Simulation summary

1. CdI2-type zirconium(IV) selenide: DFT-PBE cell volume per atom 29 A^3/atom